Simulation summary

Compound, Symmetry, System, Method, Result
Rh3Sn2Tb, P-3m1, -, r²SCAN, formation energy per atom -0.71 eV per atom
pyrite-type tin(IV) oxide, -, -, r2SCANh, net spin moment 0.00 μB per atom
CClLaN2, P21/m, -, HSE, calculated direct band gap 5.06 eV; calculated band gap with SOC 4.67 eV
sigma-phase AlNb2, -, -, r2SCAN+rVV10, G 92 GPa; Young's modulus E 233 GPa
CaPbPd, Pnma, spin polarization neglected, r2SCAN+rVV10, ρ 8.37 g/cm3; cohesive energy (E_coh) 3.95 eV per atom; density of states at the Fermi energy 0.421 per eV per atom
Nb3S2, I4/mmm, -, DFT-LDA, G 81 GPa; Young's modulus E 198 GPa
NaInSn2, P212121, -, r²SCAN, optical dielectric constant calculated with r2SCAN 21.08
SbSeTh, P4/nmm, (001) surface, RPBE, RPBE adsorption energy of N 0.51 eV